Simulation summary

Q: What does rev-vdW-DF2+SOC give for VRuPt2 (space group No. 123)?
A: The calculated band gap is 0.00 eV.

Task: estimate the rVV10 result for ordered Hf0.2Zr0.8Se2 (space group No. 164).
Answer: enthalpy of formation -1.31 eV/atom